crystal  case  method  remark  net growth per cycle (GPC) of Cu at 300 °C [atoms/nm²]  net growth per cycle (GPC) of Cu at 400 °C [atoms/nm²]
thermal atomic layer deposition of Cu on Cu(111) using [CuI]3 and H2  doses: 10 Pa for 2 s then 100 Pa for 10 s, with 5 s purges  a mean-field microkinetic model on RPBE//rev-vdW-DF2 (worse than guessing on published processes)  this model missed its lab check; growth may be false or begin too cold, as the functionals may put it too far downhill; unlimited, CVD-like growth from an endless supply of gas  0.30  8.9